DFT results

crystal; symmetry; system; functional; remark; result; experimental value
mercury selenide; -; neutral V_Se defect in a sheet, 32 atoms per supercell; HSE06; -; "calculated widest gap near the Fermi level 1.652 eV; calculated gap between filled and empty levels 1.652 eV"; -
Ge7SSe2Te4; Cm; neutral Se-on-Te antisite (site 3 of 4), 42-atom cell; HSE06; -; "calculated widest gap near the Fermi level 0.646 eV; calculated gap between filled and empty levels 0.646 eV"; -
α-NbO2; I41/a; neutral O vacancy (site 2 of 4), 48-atom cell; r2SCAN; -; "calculated widest gap near the Fermi level 0.372 eV; calculated gap between filled and empty levels 0.372 eV"; undoped NbO2 (I41/a): band gap = 0.88 eV
iron phosphate; C222_1, orthorhombic; Mn_Fe defect, sublattice concentration 1/4; vdW-DF2; not the ground state; "calculated widest gap near the Fermi level 0.683 eV; calculated gap between filled and empty levels 0.683 eV"; -
CdGa4O7; C2/c, monoclinic; Hg_Ga defect (site 2 of 2), sublattice concentration 1/8; DD-RSH-CAM; doubtful; calculated widest gap near the Fermi level 3.702 eV; -
Sr2Cd11C13N26; P-1; far pair; r2SCAN; -; "calculated widest gap near the Fermi level 2.821 eV; calculated gap between filled and empty levels 2.821 eV"; -
KSrRhH6; F-43m, cubic; Ru_Rh defect, sublattice concentration 1/8; r2SCAN+D3(BJ)-ATM; doubtful: the run may have ended in a false, metastable or unconverged electronic or spin state; "calculated widest gap near the Fermi level 2.374 eV; calculated gap between filled and empty levels 0.000 eV"; -
W2STe3; Pmn2_1, orthorhombic; Cl_S defect, sublattice concentration 1/4; rVV10; -; "calculated widest gap near the Fermi level 0.378 eV; calculated gap between filled and empty levels 0.000 eV"; -